When the N vacancy at the threading edge (a-type) dislocation in GaN in P63mc (Burgers vector 1/3⟨11-20⟩, line along [0001], glide plane (1-100), core structure: 5/7 ring, one defect per 10.4 Å of line) is calculated with HSE06 on r²SCAN geometries (remark: the same calculation in r2SCAN missed its lab check in Si), the E_b to the dislocation (E_b > 0 attractive), E_F − E_VBM = 1.6 eV is 2.58 eV and the E_b to the dislocation (E_b > 0 attractive), E_F − E_VBM = 2.8 eV is 4.18 eV.
When C vacancy at the a-type threading edge dislocation in hexagonal SiC (silicon carbide) in P6_3mc, hexagonal (4H crystal, dislocation running along [0001], b = 1/3⟨11-20⟩, plane of glide (1-100), energetically preferred core of those found, line coverage of one defect per 10.1 Å) is calculated with HSE06 on r²SCAN geometries (remark: the same calculation in r2SCAN missed its lab check in Si; may not be converged with the cell's size; a better reconstructed core would probably bind less), the E_b to the dislocation (E_b > 0 attractive), E_F − E_VBM = 0.97 eV is 4.02 eV and the E_b to the dislocation (E_b > 0 attractive), E_F − E_VBM = 1.89 eV is 5.35 eV.
We ran r2SCAN meta-GGA on interstitial Fe at the perfect 60° dislocation in cubic Si (silicon) in Fd-3m, cubic (Burgers vector 1/2⟨110⟩, line along ⟨110⟩, glide plane (111), core structure: glide set, with a 5/7 ring and its core atoms paired along the line, one defect per 15.4 Å of line) (remark: this method missed its lab check; an electronic state is unsure) and found that its E_b to the dislocation (E_b > 0 attractive), E_F − E_VBM = 0.21 eV is 0.30 eV and its E_b to the dislocation (E_b > 0 attractive), E_F − E_VBM = 0.34 eV is 0.30 eV.
We ran HSE06 on r²SCAN geometries on tellurium on the arsenic sublattice at the As-core 90° Shockley partial dislocation in cubic GaAs (gallium arsenide) in F-43m, cubic (Burgers vector 1/6⟨112⟩, line along ⟨110⟩, glide plane (111), core structure: glide set, with the double-period reconstruction, one defect per 16.0 Å of line) (remark: the same calculation in r2SCAN missed its lab check in Si; includes the potential of a charged line, which depends on the cell) and found that its dislocation binding energy with the Fermi level at the middle of the band gap, positive if attractive, defect charge +1 in the bulk and -1 at the dislocation core is 0.21 eV and its defect–dislocation binding energy for q = +1, positive for attraction is -0.06 eV.
When F on an interstitial site at the Shockley partial with a 30° angle between Burgers vector and dislocation line in cubic Ge (germanium) in Fd-3m, cubic (Burgers vector 1/6⟨112⟩, line along ⟨110⟩, glide plane (111), core structure: glide set, with its core atoms paired along the line, one defect per 16.1 Å of line) is calculated with HSE06 on r²SCAN geometries (remark: the same calculation in r2SCAN missed its lab check in Si; an electronic state is unsure), the E_b to the dislocation (E_b > 0 attractive), E_F − E_VBM = 0.11 eV is 0.75 eV and the E_b to the dislocation (E_b > 0 attractive), E_F − E_VBM = 0.61 eV is 0.74 eV.